First-principles data

Formula; Space group; Case; Theory; Result; experiment
CdCS3; #167; -; r2SCAN meta-GGA; "density 3.626 g/cm³; mean distance to the nearest neighbour 1.904 Å; lattice constant a 6.027 Å; lattice constant c 19.27 Å; mean distance from the S site to its first shell of neighbours 1.704 Å"; -
hexagonal molybdenum monophosphide; -; at 8 GPa; DFT (PBEsol); "lattice constant a 3.167 Å; lattice constant c 3.151 Å; density 7.700 g/cm³; mean distance to the nearest neighbour 2.414 Å; shortest distance from Mo to its first shell of neighbours 2.414 Å; longest distance from Mo to its first shell of neighbours 2.414 Å"; "MoP (P-6m2) at ambient pressure: density 7.34 g/cm³; MoP (WC type, P-6m2) at ambient pressure: a = 3.23, c = 3.2 Å"